r²SCAN+U run on Fe-1212 (Cu2FeO7Sr2Y) (Ima2) finished: ratio of bulk modulus to shear modulus = 1.98, speed of longitudinal sound waves = 6.18 km s⁻¹, transverse speed of sound = 3.40 km s⁻¹, average sound velocity = 3.79 km s⁻¹, Debye temperature (Θ_D) = 480 K, glass limit of κ_lat = 1.3 W/(m K)